First-principles data

Task: estimate the HSE06 result for interstitial Ar in 2H-WSe2 (P63/mmc).
Answer: distance from the Ar atom to its nearest neighbour, Se (charge 0) 2.76 Å